Simulation summary

Calculations on S3O8 (P1, No. 1) with r2SCAN+rVV10 yield a theoretical band-gap energy of 5.13 eV. With HSE06, we obtain for Bi2CdSnO6 (R3) a theoretical band-gap energy of 4.28 eV.